{"compound": "SnGeTe4", "space_group": "I-4, No. 82", "method": "r²SCAN", "remark": "doubtful: it relaxed to a cell whose proportions differ from the given one's by over 8%", "hole mass (harmonic mean over directions) [m_e]": 0.355}